| crystal | space group | case | theory | remark | result |
|---|---|---|---|---|---|
| clean InP(110) | - | surface In atom (bonded to 3 P, and to S of the adsorbate; 0.2 Å below the adsorbate-free surface's top heavy atom) beside the adsorbed product of the step H2S → SH* + H* (H2S dissociates at a bond to H), surface coverage 0.68 nm⁻² | r2SCAN on r2SCAN+rVV10 geometries | the product may have lower forms | Bader charge of In (ground state) 1.02 e; Bader charge of In (with the core hole, counting its charge) 1.20 e |
| orthorhombic MoN (molybdenum mononitride) | No. 62 | one added atom of indium, occupying a Mo site after displacing its Mo atom | DFT-r2SCAN | - | Bader charge of In 1.32 e; magnetic moment of In 0 μB; relaxation volume 29.2 Å³; shortest In-N distance 2.24 Å; shortest In-Mo distance 2.77 Å |
| hydroxylated hexagonal (wurtzite) ZnO(10-10) with terminal OH at 3.0, bridging OH at 3.0 and H2O at 3.0 per nm² | - | In atom (in C2H6In; bonded to 2 C, and to 2 O of the surface) of the adsorbed product of the step O-H* + InMe3 → O-InMe2* + CH4, surface coverage 0.75 nm⁻² | r2SCAN on r2SCAN+rVV10 geometries | the product may have lower forms | Bader charge of In (ground state) 1.42 e; Bader charge of In (with the core hole, counting its charge) 1.82 e; adsorbate's gain of Bader electrons with the core hole (which overstates the charge transfer) 0.22 |
| bixbyite In2O3 | Ia-3 | Ti on In's site next to interstitial O, charge +1, on the In site with 6 O at 2.13 to 2.23 Å | DFT-r2SCAN | - | Bader charge of In (one atom 3.0 Å from the defect's centre) 1.94 e; Bader charge of In (one atom 3.2 Å from the defect's centre) 1.95 e; Bader charge of In (mean over 2 atoms 3.4 Å from the defect's centre) 1.94 e; Bader charge of O (one atom 3.5 Å from the defect's centre) -1.28 e; Bader charge of O (mean over 2 atoms 3.6 Å from the defect's centre) -1.27 e; Bader charge of In (one atom 3.6 Å from the defect's centre) 1.94 e |